Relaxed structures from a DFT study of an O vacancy near the interface of HfO2/SiO2 on Si(001)

They can include metastable forms and reference structures, such as a clean host or a free molecule. Learned potentials proposed many of the starting structures, and made any amorphous part.

A periodic cell (H4Hf33O129Si122, charge +1, net moment 1 μB), relaxed in r2SCAN:
288
Lattice="10.8885 0 0 0 10.8885 0 1.0762 -0.3654 37.9438" pbc="T T T"
O 2.857 2.743 0.106
O 8.318 8.121 0.152
Si 4.032 3.87 0.283
Si 9.456 9.282 0.25
Si 1.591 1.755 0.406
Si 1.994 7.06 0.378
Si 4.094 9.393 0.399
Si 7.506 1.809 0.546
Si 7.193 6.991 0.476
Si 9.177 3.588 0.585
Si 0.234 8.161 1.534
Si 2.82 0.061 1.592
Si 5.671 2.787 1.638
Si 8.475 0.03 1.696
Si 3.023 5.473 1.714
Si 5.628 8.209 1.727
Si 0.097 2.78 1.84
Si 8.3 5.397 1.771
Si 4.266 1.384 2.959
Si 9.776 6.801 2.982
Si 1.527 9.542 2.985
Si 7.03 9.582 3.033
Si 6.926 4.112 3.141
Si 1.556 4.167 3.063
Si 4.342 6.813 3.116
Si 9.78 1.303 3.176
Si 5.624 0.034 4.37
Si 2.925 2.743 4.364
Si 8.346 2.713 4.424
Si 0.207 5.498 4.428
Si 2.909 8.197 4.372
Si 8.398 8.172 4.355
Si 0.252 -0.044 4.479
Si 5.643 5.472 4.52
Si 1.604 1.375 5.777
Si 6.979 1.368 5.768
Si 4.25 4.084 5.789
Si 9.73 4.095 5.763
Si 7.055 6.84 5.792
Si 1.565 6.851 5.769
Si 4.283 9.547 5.752
Si 9.732 9.502 5.782
Si 2.948 0.019 7.15
Si 8.358 -0.001 7.101
Si 0.211 2.73 7.121
Si 5.634 2.732 7.128
Si 2.907 5.473 7.121
Si 5.658 8.192 7.126
Si 8.39 5.451 7.152
Si 0.202 8.162 7.152
Si 4.314 1.378 8.514
Si 9.715 1.359 8.465
Si 1.561 4.114 8.482
Si 6.998 4.082 8.489
Si 4.292 6.808 8.482
Si 9.743 6.807 8.528
Si 1.568 9.527 8.491
Si 7.026 9.546 8.494
Si 11.054 -0.023 9.822
Si 8.346 2.703 9.843
Si 2.953 2.781 9.828
Si 2.948 8.175 9.85
Si 5.691 0.02 9.861
Si 5.645 5.444 9.853
Si 11.097 5.44 9.877
Si 8.366 8.176 9.869
Si 1.562 1.375 11.068
Si 9.686 4.077 11.188
Si 1.584 6.814 11.214
Si 6.988 6.812 11.215
Si 4.352 9.528 11.193
Si 7.027 1.352 11.28
Si 4.315 4.1 11.266
Si 9.705 9.532 11.262
Si 2.963 0.076 12.398
Si 11.063 2.649 12.431
Si 5.676 2.72 12.65
Si 2.963 5.506 12.604
Si 8.34 5.455 12.564
Si 5.679 8.173 12.629
Si 11.108 8.166 12.576
Si 8.329 -0.046 12.693
Si 1.532 4.029 13.717
Si 1.669 9.595 13.75
Si 4.282 1.299 13.925
Si 9.79 1.313 13.926
Si 9.732 6.802 13.928
Si 7.016 4.112 14.017
Si 4.255 6.905 14.049
Si 7.002 9.473 14.154
Si 2.627 2.496 15.064
Si 10.936 5.17 15.073
Si 0.559 0.171 15.17
Si 8.73 2.961 15.177
Si 3.284 8.761 15.221
Si 5.095 10.391 15.241
Si 5.855 5.748 15.307
Si 8.236 7.831 15.453
O 1.569 1.376 15.624
O 9.843 4.072 15.694
O 7.055 6.753 15.781
H 0.834 5.802 16.157
O 3.074 3.293 16.415
O 8.16 2.182 16.503
H 5.364 -0.062 16.643
O 11.202 10.236 16.58
O 5.124 5.364 16.72
O 2.498 8.637 16.695
O 8.913 8.083 16.946
Si 1.287 9.339 17.535
O 6.454 3.496 17.946
Si 7.854 2.686 18.002
Si 2.587 3.353 17.951
O 10.025 5.888 17.987
O 1.059 3.943 18.06
Si 5.299 4.612 18.122
Si 9.791 7.482 18.173
O 11.23 8.219 18.228
O 9.211 3.446 18.51
O 2.667 1.879 18.595
O 3.811 4.19 18.647
Si 10.495 4.464 18.617
O 1.961 10.228 18.717
O 7.488 1.449 18.957
O 5.93 5.544 19.3
Si 2.062 0.731 19.533
O 9.012 7.712 19.619
O 11.45 1.239 19.929
O 6.667 10.043 19.993
O 10.731 4.702 20.198
Si 7.538 0.516 20.251
O 9.122 0.208 20.491
Si 6.379 5.15 20.799
O 2.924 0.559 20.895
Si 10.387 0.991 21.087
O 7.828 4.511 21.097
Si 9.224 7.956 21.203
Hf 6.012 8.759 21.303
O 5.296 4.115 21.462
O 6.375 6.622 21.514
O 7.065 1.199 21.637
O 10.392 8.917 21.579
O 3.274 5.723 21.699
Hf 9.726 4.419 21.791
O 10.028 2.377 21.931
O 4.152 8.215 21.893
O 7.875 8.521 22.038
O 9.358 6.545 22.069
O 2.851 3.117 22.208
Si 3.907 4.329 22.222
O 1.558 7.655 22.176
O 11.028 0.241 22.384
Si 3.03 7.158 22.38
O 5.421 10.243 22.581
Hf 3.145 1.008 22.795
O 11.307 4.767 23.12
Hf 0.697 9.202 23.125
Hf 7.602 6.602 23.292
O 2.589 9.927 23.31
Hf 6.585 0.83 23.513
O 4.926 1.949 23.576
O 1.581 1.767 23.756
O 3.866 4.551 23.888
O 8.878 4.833 23.943
O 6.488 4.998 23.857
Hf 10.423 1.496 23.996
O 8.398 1.954 24.017
O 5.906 7.603 24.022
O 3.375 7.183 24.054
Hf 4.458 9.168 24.116
Hf 1.843 3.787 24.17
Hf 10.485 6.004 24.653
O 8.783 7.417 24.735
O 11.476 7.818 24.665
O 10.521 10.548 24.789
O 6.219 10.137 24.923
Hf 7.536 3.6 25.009
Hf 5.05 5.932 24.988
O 3.723 0.355 25.051
O 10.995 3.046 25.276
O 1.414 5.467 25.418
O 6.584 1.668 25.567
Hf 4.535 2.247 25.682
O 2.704 2.986 25.92
O 5.621 4.036 25.975
Hf 2.162 7.312 26.008
O 3.714 8.773 26.02
O 6.683 6.4 26.376
O 3.767 6.022 26.503
O 9.875 5.971 26.564
Hf 8.446 7.46 26.722
Hf 6.729 -0.093 26.754
O 8.392 9.646 26.761
Hf 10.432 10.357 26.841
O 1.392 0.744 26.855
O 8.011 3.809 26.898
O 1.286 9.137 26.86
Hf 3.005 10.493 26.867
O 9.851 1.4 27.052
Hf 0.946 2.693 27.178
O 4.684 0.966 27.335
Hf 6.535 4.968 27.913
O 10.076 7.95 27.963
O 1.952 6.901 28.053
O 7.233 1.202 28.223
O 10.408 3.914 28.196
O 2.24 3.816 28.314
Hf 8.873 2.529 28.382
O 4.909 3.777 28.515
Hf 3.41 5.484 28.494
O 8.12 6.178 28.515
Hf 10.051 5.859 28.766
O 5.234 6.509 28.803
O 2.834 9.721 28.835
O 10.623 10.327 28.906
Hf 0.906 8.537 28.971
Hf 5.577 1.948 29.238
O 0.932 1.886 29.339
O 7.312 3.532 29.404
Hf 5.618 8.458 29.398
O 5.365 10.575 29.677
O 3.697 1.567 29.888
O 11.125 6.981 30.107
Hf 2.335 3.033 30.212
O 9.292 1.924 30.265
O 7.296 8.312 30.251
O 2.881 5.174 30.368
Hf 3.524 10.447 30.535
Hf 10.899 0.525 30.591
O 9.571 4.726 30.714
O 4.375 8.539 30.895
O 1.031 9.418 30.874
O 5.852 2.553 31.242
Hf 7.944 3.298 31.402
O 1.94 0.92 31.614
O 1.054 3.747 31.671
Si 7.702 8.471 31.825
O 3.514 3.451 32.046
Si 10.579 4.573 31.965
O 7.067 4.978 32.043
O 9.181 7.93 32.027
Hf 11.176 7.938 32.131
O 7.458 10.01 32.231
O 9.881 0.115 32.264
O 2.402 7.277 32.273
Si 4.83 2.661 32.519
Hf 2.523 5.247 32.466
O 7.82 1.748 32.599
O 11.232 5.889 32.618
O 6.529 7.639 32.67
O 3.206 9.9 32.704
Si 8.398 0.279 32.899
O 4.248 1.179 32.876
O 4.728 6.021 32.928
Si 2.74 0.537 33.013
O 9.734 3.659 33.042
Hf 4.041 8.013 33.013
Si 6.382 6.002 33.056
O 5.434 3.374 33.848
O 11.155 8.769 33.913
O 1.901 0.824 34.318
O 2.44 5.244 34.414
O 8.22 0.088 34.511
O 7.17 5.9 34.473
Si 9.959 3.479 34.719
O 3.398 7.655 34.836
O 11.492 2.936 35.038
O 8.77 2.528 35.21
O 9.232 7.506 35.201
O 3.469 2.588 35.302
O 9.604 4.951 35.264
Si 1.936 2.01 35.444
Si 5.099 2.84 35.378
Si 10.725 8.178 35.352
Si 7.789 1.266 35.54
O 6.178 1.603 35.493
Si 8.458 6.105 35.46
Si 2.416 6.483 35.456
O 11.793 7.011 35.687
O 5.431 3.838 36.617
O 10.792 9.251 36.591
O 1.843 1.316 36.898
O 2.825 5.906 36.91
O 8.148 0.806 37.031
O 7.832 6.033 36.95
H 5.816 9.593 37.125
H 10.73 3.637 37.193
O 4.092 7.887 37.862

A periodic cell (H4Hf33O129Si122, charge +2), relaxed in r2SCAN:
288
Lattice="10.8885 0 0 0 10.8885 0 1.0762 -0.3654 37.9438" pbc="T T T"
O 2.852 2.753 0.145
O 8.318 8.129 0.19
Si 9.459 9.286 0.232
Si 4.033 3.875 0.265
Si 1.585 1.759 0.396
Si 2 7.061 0.351
Si 4.102 9.403 0.387
Si 7.508 1.811 0.525
Si 7.193 6.989 0.461
Si 9.183 3.594 0.572
Si 0.239 8.162 1.53
Si 2.823 0.067 1.592
Si 5.675 2.79 1.635
Si 8.477 0.037 1.693
Si 3.024 5.478 1.711
Si 5.63 8.213 1.725
Si 0.092 2.783 1.843
Si 8.304 5.396 1.77
Si 4.269 1.389 2.95
Si 9.78 6.804 2.969
Si 1.527 9.546 2.975
Si 7.033 9.585 3.022
Si 6.926 4.115 3.134
Si 1.559 4.17 3.051
Si 4.341 6.819 3.106
Si 9.777 1.307 3.173
Si 5.627 0.038 4.37
Si 2.927 2.746 4.366
Si 8.345 2.718 4.431
Si 0.206 5.499 4.428
Si 2.908 8.203 4.376
Si 8.401 8.174 4.356
Si 0.251 -0.043 4.479
Si 5.641 5.475 4.519
Si 4.284 9.552 5.745
Si 1.603 1.377 5.771
Si 6.979 1.369 5.766
Si 4.251 4.087 5.785
Si 9.731 4.098 5.76
Si 7.054 6.841 5.785
Si 1.566 6.851 5.764
Si 9.733 9.503 5.778
Si 8.358 -0.001 7.107
Si 0.211 2.732 7.127
Si 5.634 2.734 7.134
Si 2.906 5.475 7.128
Si 5.658 8.194 7.13
Si 2.948 0.022 7.154
Si 8.388 5.454 7.157
Si 11.09 8.163 7.157
Si 4.312 1.38 8.514
Si 9.714 1.361 8.465
Si 1.56 4.115 8.482
Si 6.998 4.084 8.489
Si 4.293 6.81 8.48
Si 9.741 6.809 8.526
Si 1.569 9.529 8.489
Si 7.025 9.546 8.493
Si 11.053 -0.023 9.83
Si 2.951 2.783 9.839
Si 5.689 0.022 9.87
Si 8.345 2.704 9.855
Si 5.645 5.445 9.864
Si 11.095 5.442 9.884
Si 2.947 8.178 9.858
Si 8.364 8.175 9.879
Si 1.562 1.373 11.07
Si 9.685 4.08 11.191
Si 1.583 6.816 11.215
Si 6.987 6.812 11.221
Si 4.354 9.526 11.195
Si 7.024 1.352 11.285
Si 4.315 4.1 11.271
Si 9.703 9.532 11.264
Si 2.963 0.076 12.414
Si 11.062 2.648 12.444
Si 2.961 5.508 12.613
Si 8.337 5.452 12.585
Si 5.679 8.175 12.644
Si 11.105 8.164 12.586
Si 8.325 -0.048 12.703
Si 5.674 2.722 12.664
Si 1.529 4.034 13.718
Si 1.668 9.591 13.75
Si 4.28 1.3 13.935
Si 9.787 1.309 13.926
Si 9.732 6.802 13.937
Si 7.012 4.109 14.03
Si 4.249 6.91 14.052
Si 7 9.474 14.164
Si 2.621 2.504 15.079
Si 10.939 5.171 15.091
Si 0.556 0.165 15.184
Si 8.728 2.949 15.2
Si 3.278 8.763 15.238
Si 5.844 5.749 15.329
Si 5.096 10.397 15.258
Si 8.24 7.831 15.475
O 1.562 1.377 15.609
O 9.844 4.066 15.679
O 7.054 6.753 15.766
H 0.843 5.801 16.168
O 3.059 3.307 16.416
O 8.169 2.161 16.512
O 11.201 10.224 16.576
H 5.375 -0.056 16.656
O 5.104 5.386 16.728
O 2.489 8.632 16.695
O 8.914 8.081 16.953
Si 1.283 9.335 17.555
O 6.455 3.512 17.882
Si 7.845 2.688 18.012
Si 2.579 3.356 17.966
O 10.023 5.885 17.973
O 1.053 3.947 18.058
Si 5.3 4.616 18.13
Si 9.787 7.474 18.194
O 11.226 8.212 18.228
O 9.207 3.449 18.495
O 2.663 1.872 18.576
O 3.812 4.187 18.645
Si 10.49 4.467 18.635
O 1.964 10.234 18.71
O 7.445 1.471 18.969
O 5.943 5.536 19.297
Si 2.066 0.735 19.542
O 9.003 7.706 19.621
O 0.566 1.245 19.922
O 6.663 10.044 19.988
O 10.723 4.713 20.204
Si 7.532 0.516 20.256
O 9.125 0.223 20.445
Si 6.386 5.154 20.808
O 2.937 0.56 20.887
Si 10.381 0.996 21.078
O 7.831 4.502 21.081
Si 9.219 7.96 21.212
Hf 6.007 8.771 21.319
O 5.296 4.119 21.455
O 6.387 6.629 21.508
O 7.08 1.188 21.648
O 10.398 8.918 21.557
O 3.272 5.722 21.689
Hf 9.719 4.42 21.81
O 10.024 2.382 21.917
O 4.149 8.212 21.869
O 7.878 8.536 22.044
O 9.349 6.548 22.069
O 2.855 3.116 22.198
Si 3.906 4.331 22.219
O 1.557 7.656 22.167
O 11.012 0.24 22.372
Si 3.029 7.159 22.372
O 5.401 10.257 22.583
Hf 3.155 1.007 22.797
O 11.306 4.77 23.117
Hf 0.697 9.201 23.119
Hf 7.6 6.613 23.306
O 2.586 9.929 23.301
Hf 6.584 0.831 23.528
O 4.922 1.952 23.573
O 1.583 1.764 23.744
O 3.864 4.555 23.881
O 8.876 4.833 23.935
O 6.486 5.004 23.85
Hf 10.423 1.496 23.991
O 8.401 1.956 24.017
O 3.374 7.185 24.044
O 5.901 7.61 24.014
Hf 4.45 9.174 24.124
Hf 1.844 3.787 24.165
Hf 10.482 6.003 24.659
O 8.784 7.419 24.742
O 11.475 7.817 24.659
O 10.538 10.551 24.78
O 6.231 10.132 24.915
O 3.734 0.343 25.05
Hf 7.527 3.598 25.009
Hf 5.046 5.933 24.984
O 10.997 3.046 25.268
O 1.412 5.465 25.416
O 6.576 1.673 25.561
Hf 4.536 2.246 25.688
O 2.701 2.989 25.912
O 5.615 4.038 25.971
Hf 2.157 7.31 26.007
O 3.702 8.766 26.014
O 6.688 6.386 26.364
O 3.765 6.022 26.501
O 9.871 5.966 26.567
Hf 8.439 7.464 26.731
O 8.426 9.646 26.742
Hf 6.759 -0.128 26.752
Hf 10.454 10.366 26.831
O 1.411 0.744 26.859
O 8.008 3.801 26.897
O 1.287 9.132 26.865
Hf 3.024 10.487 26.877
O 9.87 1.406 27.045
Hf 0.947 2.692 27.169
O 4.668 0.988 27.345
Hf 6.531 4.965 27.908
O 10.072 7.931 27.978
O 1.946 6.894 28.053
O 7.234 1.192 28.212
O 10.405 3.908 28.197
O 2.237 3.814 28.312
Hf 8.869 2.521 28.372
O 4.905 3.78 28.515
Hf 3.413 5.483 28.489
O 8.115 6.167 28.518
Hf 10.047 5.852 28.761
O 5.235 6.509 28.8
O 2.833 9.715 28.841
O 10.622 10.322 28.899
Hf 0.902 8.529 28.968
Hf 5.573 1.935 29.221
O 0.927 1.882 29.344
O 7.306 3.52 29.399
Hf 5.634 8.46 29.377
O 5.368 10.585 29.691
O 3.695 1.567 29.896
O 11.123 6.971 30.117
Hf 2.333 3.028 30.203
O 7.305 8.315 30.248
O 9.282 1.915 30.264
O 2.88 5.173 30.368
Hf 3.531 10.444 30.531
Hf 10.894 0.519 30.583
O 9.563 4.714 30.723
O 4.383 8.541 30.891
O 1.016 9.411 30.874
O 5.853 2.543 31.241
Hf 7.937 3.286 31.386
O 1.935 0.913 31.619
O 1.055 3.745 31.671
Si 7.698 8.472 31.822
O 3.512 3.448 32.048
Si 10.578 4.566 31.965
O 7.073 4.968 32.049
O 9.173 7.928 32.046
Hf 11.168 7.928 32.113
O 7.451 10.009 32.239
O 9.88 0.112 32.267
O 2.4 7.273 32.267
Hf 2.519 5.243 32.449
Si 4.827 2.655 32.509
O 7.822 1.752 32.618
O 11.227 5.882 32.626
O 6.525 7.636 32.666
O 3.208 9.896 32.711
Si 8.398 0.278 32.893
O 4.243 1.182 32.896
O 4.728 6.012 32.927
Si 2.738 0.531 33.01
Si 6.382 6 33.046
Hf 4.047 8.009 32.981
O 9.745 3.65 33.054
O 5.432 3.37 33.844
O 11.168 8.76 33.911
O 1.904 0.821 34.324
O 2.437 5.236 34.411
O 8.226 0.084 34.514
O 7.171 5.903 34.472
Si 9.963 3.476 34.715
O 3.409 7.656 34.829
O 11.492 2.935 35.062
O 8.781 2.527 35.237
O 9.242 7.502 35.222
O 3.472 2.585 35.332
O 9.606 4.944 35.28
Si 10.739 8.17 35.339
Si 1.938 2.009 35.437
Si 5.101 2.836 35.362
Si 8.462 6.101 35.446
Si 2.427 6.485 35.431
Si 7.793 1.265 35.528
O 6.182 1.606 35.508
O 11.81 7.018 35.714
O 5.43 3.835 36.615
O 10.791 9.25 36.588
O 1.841 1.316 36.903
O 2.844 5.905 36.897
O 7.834 6.035 36.948
O 8.141 0.797 37.031
H 5.825 9.606 37.119
H 10.76 3.664 37.198
O 4.096 7.897 37.874

A periodic cell (H4Hf33O129Si122), relaxed in r2SCAN:
288
Lattice="10.8885 0 0 0 10.8885 0 1.0762 -0.3654 37.9438" pbc="T T T"
O 2.853 2.748 0.135
O 8.316 8.126 0.176
Si 9.458 9.284 0.247
Si 4.033 3.872 0.279
Si 1.587 1.756 0.413
Si 2.002 7.069 0.36
Si 4.102 9.409 0.408
Si 7.505 1.808 0.544
Si 7.19 6.992 0.471
Si 9.176 3.59 0.589
Si 0.238 8.161 1.527
Si 2.82 0.068 1.602
Si 5.672 2.79 1.638
Si 8.479 0.033 1.697
Si 3.023 5.48 1.707
Si 5.63 8.212 1.731
Si 0.094 2.782 1.848
Si 8.297 5.399 1.772
Si 4.268 1.39 2.964
Si 9.777 6.804 2.979
Si 1.526 9.542 2.986
Si 7.032 9.586 3.035
Si 6.924 4.114 3.143
Si 1.558 4.173 3.061
Si 4.339 6.817 3.116
Si 9.778 1.305 3.182
Si 5.624 0.037 4.373
Si 2.924 2.749 4.365
Si 8.344 2.716 4.429
Si 0.206 5.502 4.428
Si 2.907 8.199 4.375
Si 8.4 8.175 4.356
Si 0.251 -0.043 4.481
Si 5.641 5.475 4.52
Si 1.603 1.379 5.777
Si 6.976 1.371 5.772
Si 4.248 4.089 5.792
Si 9.729 4.098 5.765
Si 7.054 6.843 5.793
Si 1.563 6.854 5.772
Si 4.281 9.55 5.754
Si 9.731 9.504 5.785
Si 8.356 0.001 7.105
Si 0.209 2.732 7.123
Si 5.631 2.735 7.131
Si 2.904 5.477 7.125
Si 5.657 8.195 7.128
Si 2.946 0.023 7.151
Si 8.387 5.454 7.154
Si 11.089 8.165 7.156
Si 4.31 1.381 8.518
Si 9.712 1.363 8.469
Si 1.558 4.117 8.485
Si 6.995 4.085 8.492
Si 4.289 6.811 8.485
Si 9.74 6.809 8.531
Si 1.566 9.531 8.494
Si 7.023 9.548 8.497
Si 11.05 -0.021 9.826
Si 8.342 2.706 9.847
Si 2.949 2.784 9.832
Si 5.688 0.024 9.864
Si 5.642 5.446 9.858
Si 11.092 5.442 9.88
Si 2.945 8.179 9.853
Si 8.362 8.177 9.874
Si 1.557 1.379 11.072
Si 9.68 4.081 11.194
Si 1.58 6.817 11.216
Si 6.985 6.813 11.222
Si 4.349 9.532 11.197
Si 7.022 1.356 11.284
Si 4.311 4.103 11.271
Si 9.701 9.534 11.266
Si 2.961 0.081 12.401
Si 11.056 2.651 12.434
Si 2.958 5.509 12.607
Si 8.334 5.455 12.576
Si 5.675 8.176 12.634
Si 11.103 8.168 12.58
Si 8.323 -0.044 12.697
Si 5.671 2.724 12.657
Si 1.524 4.033 13.716
Si 1.665 9.599 13.748
Si 4.275 1.303 13.932
Si 9.782 1.315 13.93
Si 9.728 6.806 13.937
Si 7.01 4.111 14.03
Si 4.25 6.908 14.052
Si 6.998 9.475 14.161
Si 2.618 2.505 15.069
Si 10.931 5.171 15.08
Si 0.553 0.171 15.169
Si 8.722 2.954 15.194
Si 3.276 8.763 15.223
Si 5.089 10.393 15.245
Si 5.845 5.75 15.318
Si 8.234 7.834 15.466
O 1.562 1.379 15.616
O 9.837 4.071 15.687
O 7.05 6.756 15.773
H 0.833 5.8 16.161
O 3.054 3.316 16.409
O 8.164 2.17 16.517
H 5.359 -0.06 16.646
O 11.194 10.232 16.569
O 5.111 5.38 16.725
O 2.485 8.635 16.687
O 8.906 8.084 16.954
Si 1.279 9.342 17.538
O 6.452 3.508 17.908
Si 7.846 2.689 18.017
Si 2.577 3.364 17.955
O 10.02 5.893 17.986
O 1.052 3.956 18.066
Si 5.3 4.62 18.129
Si 9.783 7.485 18.193
O 11.223 8.222 18.223
O 9.208 3.454 18.501
O 2.663 1.879 18.566
O 3.81 4.193 18.642
Si 10.488 4.474 18.64
O 1.959 10.239 18.699
O 7.457 1.471 18.981
O 5.938 5.545 19.297
Si 2.065 0.741 19.528
O 9.008 7.721 19.628
O 0.566 1.252 19.913
O 6.665 10.048 20.002
O 10.72 4.715 20.211
Si 7.537 0.519 20.272
O 9.132 0.221 20.455
Si 6.385 5.158 20.807
O 2.94 0.565 20.87
Si 10.39 0.999 21.076
O 7.829 4.498 21.074
Si 9.214 7.963 21.222
Hf 6.006 8.775 21.334
O 5.29 4.124 21.447
O 6.393 6.629 21.512
O 10.39 8.919 21.582
O 7.088 1.188 21.664
O 3.264 5.726 21.681
Hf 9.713 4.423 21.818
O 4.146 8.208 21.837
O 10.028 2.383 21.916
O 9.34 6.546 22.069
O 7.877 8.537 22.057
O 2.846 3.121 22.181
Si 3.899 4.334 22.209
O 1.559 7.663 22.169
O 11.039 0.247 22.362
Si 3.032 7.164 22.368
O 5.4 10.254 22.597
Hf 3.156 1.006 22.783
O 11.301 4.773 23.121
Hf 0.705 9.206 23.13
Hf 7.597 6.611 23.322
O 2.598 9.932 23.299
Hf 6.581 0.832 23.552
O 4.896 1.936 23.555
O 1.597 1.768 23.749
O 6.478 4.997 23.844
O 3.86 4.56 23.87
O 8.87 4.832 23.935
Hf 10.432 1.505 23.987
O 8.413 1.952 24.027
O 3.379 7.189 24.036
O 5.899 7.61 24.017
Hf 1.848 3.792 24.167
Hf 4.454 9.182 24.151
Hf 10.472 6.001 24.675
O 11.472 7.819 24.667
O 8.781 7.414 24.756
O 10.578 10.559 24.767
O 6.256 10.125 24.923
Hf 7.507 3.589 25.019
Hf 5.043 5.926 24.987
O 3.761 0.317 25.074
O 11.002 3.048 25.265
O 1.41 5.466 25.417
O 6.548 1.698 25.53
Hf 4.534 2.23 25.699
O 2.697 3.005 25.908
O 5.598 4.039 25.976
Hf 2.153 7.305 26.021
O 3.682 8.752 26.012
O 6.707 6.345 26.343
O 3.761 6.019 26.502
O 9.869 5.958 26.579
O 8.517 9.637 26.701
Hf 6.819 -0.245 26.784
Hf 8.426 7.465 26.756
Hf 10.507 10.385 26.822
O 1.454 0.745 26.869
O 8.004 3.785 26.901
O 1.294 9.124 26.889
Hf 3.065 10.476 26.917
O 9.908 1.417 27.04
Hf 0.956 2.693 27.17
O 4.626 1.037 27.379
Hf 6.528 4.96 27.91
O 10.067 7.894 28.02
O 1.958 6.899 28.066
O 7.235 1.172 28.179
O 10.399 3.896 28.202
O 2.23 3.829 28.318
Hf 8.864 2.499 28.362
O 4.902 3.804 28.531
Hf 3.433 5.489 28.504
O 8.109 6.148 28.532
Hf 10.042 5.837 28.776
O 5.249 6.53 28.79
O 2.838 9.727 28.876
O 10.624 10.318 28.891
Hf 0.893 8.515 28.986
Hf 5.574 1.913 29.215
O 0.926 1.881 29.349
Hf 5.68 8.495 29.314
O 7.302 3.494 29.396
O 5.396 -0.237 29.761
O 3.69 1.588 29.908
O 11.136 6.941 30.135
Hf 2.33 3.033 30.202
O 7.328 8.334 30.234
O 9.273 1.899 30.259
O 2.893 5.171 30.378
Hf 10.893 0.51 30.583
Hf 3.569 10.459 30.555
O 9.556 4.702 30.736
O 4.412 8.573 30.88
O 0.961 9.399 30.887
O 5.845 2.552 31.246
Hf 7.927 3.272 31.381
O 1.921 0.902 31.627
O 1.05 3.746 31.673
Si 7.696 8.468 31.812
Si 10.571 4.558 31.978
O 3.497 3.44 32.065
O 7.08 4.96 32.053
O 9.166 7.91 32.051
Hf 11.158 7.915 32.126
O 2.397 7.265 32.249
O 9.878 0.121 32.275
O 7.456 9.999 32.254
Si 4.819 2.65 32.512
Hf 2.513 5.238 32.456
O 7.811 1.744 32.62
O 11.218 5.87 32.648
O 6.521 7.628 32.65
O 3.195 9.887 32.72
Si 8.396 0.275 32.901
O 4.233 1.17 32.885
O 4.732 6.002 32.918
Hf 4.056 8.005 32.938
Si 2.724 0.522 33.015
Si 6.383 5.994 33.044
O 9.746 3.636 33.067
O 5.426 3.357 33.85
O 11.159 8.766 33.915
O 1.899 0.817 34.333
O 2.448 5.242 34.415
O 8.226 0.084 34.523
O 7.174 5.909 34.47
Si 9.961 3.472 34.727
O 3.425 7.662 34.802
O 11.492 2.93 35.072
O 8.776 2.525 35.245
O 9.249 7.498 35.224
O 3.469 2.577 35.332
O 9.602 4.941 35.285
Si 10.743 8.174 35.349
Si 5.098 2.83 35.374
Si 2.448 6.5 35.428
Si 7.792 1.261 35.542
O 6.18 1.598 35.514
Si 1.936 2.002 35.451
Si 8.461 6.102 35.455
O 11.825 7.027 35.703
O 5.43 3.831 36.62
O 10.793 9.25 36.596
O 1.841 1.308 36.913
O 2.861 5.923 36.892
O 8.143 0.795 37.041
O 7.829 6.038 36.951
H 5.83 9.616 37.142
H 10.745 3.649 37.207
O 4.097 7.908 37.876
